Within PET-MAD-S 1.6 (machine-learned potential), monoclinic Au₂Al₂SeS₃ (space group #5) (lattice parameters set to Ag₂Al₂SeS₃ values) is found to have a Hill-averaged shear modulus G_H of 17.97 GPa, a Hill Young's modulus E_H of 45.71 GPa, a Hill-averaged Poisson ratio of 0.272, a longitudinal acoustic velocity (polycrystalline average) of 3.126 km/s, a polycrystalline shear wave velocity of 1.750 km/s and a θ_D from elastic constants of 206.8 K.
Within r2SCAN, La4CoBi2 (space group Cmmm) is found to have a heat of formation of -0.7 eV/atom.
Within MACE-MPA-0 (machine-learned potential), tetragonal CrPt₆P (space group #123) (remark: without LO-TO splitting) is found to have a maximum zone-center phonon frequency (no LO-TO splitting) of 208 cm-1.
Within LDA, trigonal Y₂Pt₄CdGa (space group #164) is found to have a DOS within ~0.2 eV of E_F of 0.440 states/eV per atom.
Within PBEsol, triclinic YSO (space group #1) is found to have a calculated density of 4.367 g cm⁻³, an avg. NN distance r_NN of 2.143 Å, a cell parameter a of 3.759 Å, a b lattice parameter of 7.771 Å and a c lattice constant of 7.835 Å.
trigonal TlNiInF₆ (space group #149) (lattice parameters set to TlNiGaF₆ values) was studied in r2SCAN, where its calculated band gap equals 3.3 eV.
Within rVV10, monoclinic C₄H₄FN₃O (space group #14) (under 2 GPa) is found to have a conduction-band effective mass of 3.28 m_0.
Within HSE06, SnReS4 (space group C2/m) is found to have a magnetization M of 0.5 μB/atom.